formula; system; theory; remark; shortest Al-Al internuclear distance in the cluster [angstrom]; shortest distance to a surface N atom [angstrom]; total Bader charge of the cluster [e]; net spin magnetisation of the cluster by Hirshfeld partitioning [μB]; adhesion energy of the cluster to the support, without cluster relaxation energy (positive = attractive) [eV]
Al_5 on NH-terminated TiN(111), NH filling every site of the next N layer; lowest-energy flat-lying configuration; r2SCAN+rVV10; an idealized termination; 2.95; 1.92; 7.39; 0.0; 9.45